formula	symmetry	system	method	remark	result
oxidative addition reaction Ru(CO)₃ + H₂S → RuH(SH)(CO)₃ in the gas phase	-	-	ωB97M-V//ωB97X-D3(BJ)	this method missed its lab check on transition metals' reaction enthalpies	ΔH_rxn at 298 K -199.7 kJ mol⁻¹; free enthalpy of reaction Δ_rG at 100 °C and 1 bar -141.1 kJ mol⁻¹; free enthalpy of reaction Δ_rG at 200 °C and 1 bar -125.1 kJ mol⁻¹; free enthalpy of reaction Δ_rG at 300 °C and 1 bar -109.3 kJ mol⁻¹; free enthalpy of reaction Δ_rG at 400 °C and 1 bar -93.6 kJ mol⁻¹
short-circuited Pt/o-Hf₀.₅Zr₀.₅O₂/Pt heterostructure (polar Pca2_1 phase, all layers (111)-oriented)	-	6 cation planes thick, ordered alloy, fcc Pt strained to fit the film, abrupt single-domain model, polarization counted from cubic fluorite, with Ta in place of all the outermost cations and 1/2 O added for each outermost cation at its top interface, polarized away from the top interface	r2SCAN+rVV10	not checked against measurements; an electrode reconstructed	zero-field OOP polarization of the mid-film geometry (ref. cubic fluorite) 36.2 μC/cm2; D at the film center 38.1 μC/cm2; mid-film strain along the film normal, referenced to bulk with identical in-plane lattice constants 0.2 %
unsupported 6-cation-layer Hf₀.₅Zr₀.₅O₂ (1̄11) slab cleaved from the monoclinic P21/c phase	-	alternating Hf/Zr cation planes, unpassivated, 2 Nd_Hf + 1 V_O per 44 Å² surface cell, dopants in the top cation layer	LDA on r2SCAN+rVV10 geometries	not checked against measurements	Nd dopant solution energy vs. hexagonal Nd₂O₃ taken in and monoclinic HfO₂ expelled -0.551 eV per Nd; E_vac offset change vs. undoped film (dopant-side face − far face) -1.32 eV
originally bare β-Si₃N₄(101̄0) where 2 N were replaced by 3 O at 3.0 per nm²	-	recoil ejection of SiO3 from the surface, SiO₃ kicked as a unit along the outward surface normal, shared ligands included, bound by 1 Si-N and 3 O-Si bonds, Si 1.04 Å below the topmost atom, 1.32 nm² supercell, T = 0 K	HSE06 on r2SCAN geometries	not checked against measurements	frozen-fragment dissociation energy for loss of neutral SiO₃ 18.61 eV
atomic O adsorbed on Ru(10-15) precovered with 1.2 dmbd per nm²	-	1.69 nm² cell, dmbd: 2,3-dimethylbutadiene	RPBE//rev-vdW-DF2	the same calculation in rev-vdW-DF2 missed its lab check on clean surfaces	E_form using H₂O gas and H₂ gas as references -0.54 eV
isolated Hf adatom at the B-type step (triangular microfacet) on Ti(0001)	-	-	transition-state theory on RPBE with PBEsol's prefactor	the same calculation in r2SCAN+rVV10 missed its lab check on barriers; the adatom is metastable, as it's lower once it enters or rearranges the surface; the prefactor is assumed, and may be tenfold off; only a scale, as the barrier is under 3 kT	terrace diffusion hop rate per path at 25 °C 7.6e+11 s⁻¹; terrace diffusion hop rate per path at 100 °C 8.8e+11 s⁻¹; terrace diffusion hop rate per path at 250 °C 1e+12 s⁻¹; terrace diffusion hop rate per path at 400 °C 1.1e+12 s⁻¹
N₂ on amorphous HfO₂ with fluorine at 6.7 per nm²	-	intact molecule, surface coverage 0.84 nm^-2	HSE06-D3//r2SCAN+rVV10	not checked against measurements; one small patch, and a learned potential made the glass; the surface is metastable, as it has a lower form	binding energy to the surface (negative if bound) -0.37 eV
isolated Nb adatom on Re(0001) at an A step (square microfacet)	-	-	r2SCAN+rVV10	this method missed its lab check on barriers	upper-terrace surface diffusion activation energy, hop mechanism 0.330 eV; migration barrier along the step bottom, by hopping 0.469 eV; interlayer hopping barrier E_a, upper step edge → lower terrace 0.864 eV; excess energy of the hop-down transition state over the terrace-hop transition state 0.844 eV; E_ex for descent of the step (from the upper edge) 0.605 eV; additional step-edge barrier for exchange descent, taken as descent saddle energy minus terrace saddle energy 0.585 eV
hexagonal La2O3	P-3m1	interstitial O next to interstitial O, charge -1, spin 1/2, about C1 symmetry, nucleus: O with 6 O at 2.41 to 2.65 Å and 6 La at 2.53 to 2.72 Å, part of the defect and with the most spin	HSE06	this charge is never the stable one	net p-electron spin within the atom's projector augmented-wave sphere 0.630 electrons
unsupported w-GaN(0001) film (P6_3mc, 6 cation layers)	-	2×2 surface unit cell, area 35 Å², 1 F⁻ added to the positively charged face and an equal number of H⁺ to the negatively charged face	r2SCAN+rVV10	not checked against measurements; the relaxation didn't fully converge; without spin, though a triplet is lower in r2SCAN+rVV10; includes the effect of the field from its faces' net charge; it may have no barrier to the lower form; only metastable	surface excess stress per side of the slab, parallel to the 6.37 Å cell axis (negative if compressive) -2.52 N/m; surface excess stress per side of the slab, at right angles to the 6.37 Å cell axis (negative if compressive) -2.58 N/m; excess shear stress per face along the 6.37 Å cell edge (absolute value) 0.05 N/m
GaAlAs₂ (P-4m2) with a substitutional C concentration of 6.8×10²⁰/cm³ (6.25% of Ga lattice sites)	-	ordered alloy, periodically repeated neutral dopants, lattice constants fixed at the undoped r2SCAN values, no SOC	TASK on r2SCAN geometries	not checked against measurements; the conduction band edge is ill-defined	lowest majority-spin CBM sublevel shift (doped minus undoped) -1.184 eV; spectral weight of the lowest CBM-derived majority-spin level 17 %; majority-spin energy shift due to doping of the second-lowest-lying level of the split conduction band bottom -0.100 eV; majority-spin spectral weight of the second-lowest level of the split bottom of the conduction band 44 %; ΔE on doping of the third-lowest level into which the CB edge splits, majority spin 0.108 eV; percentage spectral weight of the third-lowest split CBM level, majority-spin channel 17 %
Si₃H₈* + F* → SiH₃SiH₂SiH₂* + HF* on Mo/Si-terminated tetragonal MoSi₂(110)	-	-	harmonic transition-state theory on r2SCAN+rVV10//rev-vdW-DF2	the same calculation in rev-vdW-DF2 missed its lab check on barriers; an adsorbate has partly split	base-10 logarithm of the per-site forward rate constant in s⁻¹ at 200 °C and unit coverages -0.5; base-10 logarithm of the per-site forward rate constant in s⁻¹ at 300 °C and unit coverages 1.9; base-10 logarithm of the per-site forward rate constant in s⁻¹ at 400 °C and unit coverages 3.6
clean α-Al₂O₃(0001) slab	-	C atom (in C3H9OSi; bonded to 3 H and Si; one of 2 alike) of reacted SiMe3(OMe) (split into C3H9OSi (on Al and O) and CH3 (on Al)), at a coverage of 0.73/nm²	HSE06 ΔSCF on r2SCAN+rVV10 geometries	not checked against measurements; other products may be lower	C 1s binding energy shift with respect to C bonded to 3 H and Si in gaseous methoxytrimethylsilane -0.40 eV
the reaction HCOOH* → CHOH* + O* on Mo(110) precovered with 2.9 (CH3)3CN per nm²	-	1.75 nm² cell	harmonic transition-state theory on rev-vdW-DF2	this method missed its lab check on clean surfaces' barriers; any barrier to entering the layer is left out	log10 of the reactive uptake coefficient at 300 °C, excluding site blocking by the layer 0.0
gaseous GaMe2(OEt)	-	name: ethoxodimethylgallium	binary-encounter-Bethe (BEB) theory on G0W0 levels//ωB97X-D3(BJ)	not checked against measurements	total electron ionization cross section at 70 eV 17.2 Å²; total electron ionization cross section at 100 eV 17.0 Å²; total electron ionization cross section at 200 eV 13.8 Å²; total electron ionization cross section at 500 eV 8.39 Å²; total electron ionization cross section at 1000 eV 5.21 Å²
In-Ga-Zn oxide (amorphous, 10:1:1 metal atomic ratio)	-	O atom (bonded to 3 In; 3.55 Å from the defect) at an O vacancy holding two H (charge +2; as one H on metal and a hydroxyl; the missing O was bonded to 3 In and 1 Ga; nearest metals Ga at 1.8 Å, In at 2.2 Å, In at 2.5 Å, In at 2.8 Å and In at 3.6 Å)	HSE06 on r2SCAN geometries	such values missed their lab check; a learned potential made the glass; includes a lasting rearrangement of the glass	C_Q (e²qQ/h) of ¹⁷O 3.81 MHz
amorphous Ga-Zn oxide (Ga:Zn = 1:2)	-	O atom (neighbours Ga at 1.84 Å (which has 4 O), Zn at 1.91 Å (3 O), Zn at 1.92 Å (4 O); 3.41 Å from the defect) at an O vacancy (charge +2; the missing O was bonded to 1 Ga and 3 Zn; nearest metals Zn at 2.3 Å, Zn at 2.8 Å, Zn at 3.3 Å, Zn at 3.3 Å and Zn at 3.6 Å), 1 eV broadening, energy scale calibrated to ZnO's measured peak	LAK with a full core hole on r2SCAN geometries	such values missed their lab check; a learned potential made the glass; includes a lasting rearrangement of the glass	X-ray absorption onset E_onset at the O K edge (0.25 Mb criterion) 532.15 eV; centre of gravity of the oxygen K-edge X-ray absorption spectrum over 528–548 eV 538.73 eV; X-ray absorption peak energy E_p (O K edge, 1st of 4 peaks) 534.1 eV; O K-edge XAS peak position (peak 2 of 4) 538.2 eV; hν at O K-edge XAS peak 3 of 4 543.6 eV; O K-edge XAS peak position (4th of 4 peaks) 546.9 eV
sinoite (disilicon dinitride oxide)	-	point defect Cr_Si, charge -2, spin 2, about C1 symmetry, nucleus: Si with 1 O at 1.65 Å and 3 N at 1.65 to 1.76 Å, 3.22 Å from the atom with the most spin	HSE06	the isotropic part lacks core polarization	²⁹Si principal hyperfine coupling constant (smallest in magnitude) -5.55 MHz; ²⁹Si hyperfine parameter A_2 (principal values ordered by magnitude) -5.79 MHz; largest-magnitude principal value of the ²⁹Si hyperfine tensor -7.28 MHz
zincblende gallium phosphide	-	point defect V_Ga, net spin moment: 2 μB for charge -1, 1 μB for charge -2	HISS	the carrier changes its orbital on the way; such barriers missed their lab check, and real ones can be far lower	activation barrier for capture of an electron at charge -1, Marcus model 1.00 eV; hole capture barrier from Marcus theory (initial charge state -2) 0.44 eV
atomic I adsorbed on Si-terminated Mo3Si(110) precovered with 3.7 PF3 per nm²	-	1.35 nm² cell	rev-vdW-DF2	this method missed its lab check on clean surfaces	ΔE_ads (negative for stable adsorption) -2.39 eV; coverage-induced change in adsorption energy from the clean surface (positive if weaker) 0.17 eV
aqueous-phase [Co(C₃H₄N₂)₃(H₂O)₃]2+	-	octahedral, quartet, ligand bound by 3 ring N, protonated at ring N ×3; ligand, in any protonation state: imidazole	B3LYP-D4/C-PCM with no outer waters	-	O–H distance for the bond involving the most positive hydrogen atom 0.970 Å; E_ZPE 768.9 kJ mol⁻¹; coordination number of the Co center 6
bilayer of MoSiGeN4 (N-Si-N-Mo-N-Ge-N from the bottom) on MoSiGeN4 (N-Ge-N-Mo-N-Si-N from the bottom) in AbBcBbA AcCbCcA stacking	-	stacking written from the bottom layer up, anion sites capitalized	optB86b-vdW	not checked against measurements	energy relative to the AbBcBbA BaAcAaB stacking 86.44 meV per unit cell; vdW gap d_vdW (atomic plane to atomic plane) 3.471 Å
polar Pca2_1 HfO₂(001) slab between the Ti faces of two TiN(111) electrodes shorted together	-	monodomain film of 8 cation layers, rocksalt TiN electrodes strained to the film lattice, sharp interfaces, P relative to cubic fluorite	RPBE on r2SCAN+rVV10 geometries	not checked against measurements	internal electric field along the film normal (positive along the polarization) 0.8 MV/cm
one Ga atom on free-standing monolayer 1H-WS2 with two neighbouring empty S columns	-	-	rev-vdW-DF2 on r2SCAN+rVV10 geometries	the same calculation in r2SCAN+rVV10 missed its lab check	depth of the deepest binding site below the free-atom energy (positive if bound) 2.51 eV; saddle-point energy for passing through, measured from the free-atom limit -0.24 eV; energy relative to an adatom on the pristine sheet at its deepest site -1.62 eV; energy relative to an adatom on the pristine sheet at the transition state for passing through 0.65 eV